Simulation summary

AuIn2Y in Cmcm, spin-orbit: if heavy by the Boltzmann equation for a metal (r2SCAN, scaled by Ziman's formula, with PBEsol's spin-orbit correction) → phonon contribution to the resistivity at 77 K from Ziman's formula with the r2SCAN functional and any spin-orbit coupling (SOC) correction 8.52 μΩ·cm